Simulation summary

* amorphous InGaZnO4 of low density (5.24 g/cm³): DD-PBE0 (remark: a learned potential made the glass) electronic dielectric constant 3.26
* chlorinated rutile TiO2(110), with 2.6 terminal Cl and 2.6 bridging Cl per nm²: r²SCAN on r²SCAN+rVV10 geometries electronic dielectric constant (in the middle of a thin slab, along its normal) 6.2
* In-Ga-Zn-O in the amorphous phase, cation composition In:Ga:Zn = 1:2:1: DD-PBE0 (remark: a learned potential made the glass) electronic dielectric constant 3.48
* amorphous Ga2O3: r²SCAN (remark: a learned potential made the glass) electronic dielectric constant 3.55, density 5.26 g/cm³
* clean wurtzite ZnO(10-10): r²SCAN on r²SCAN+rVV10 geometries electronic dielectric constant (in the middle of a thin slab, along its normal) 4.7
* α-SiO2(0001) (quartz) with 9.7 geminal Si–OH groups per nm²: r²SCAN on r²SCAN+rVV10 geometries electronic dielectric constant (in the middle of a thin slab, along its normal) 2.4
* β-Si3N4(0001) with 6.0 F and 6.0 NH per nm²: r²SCAN on r²SCAN+rVV10 geometries electronic dielectric constant (in the middle of a thin slab, along its normal) 4.0
* In-Ga-Zn-O in the amorphous phase, cation composition In:Ga:Zn = 1:4:1: r²SCAN (remark: a learned potential made the glass) electronic dielectric constant 3.75, density 5.53 g/cm³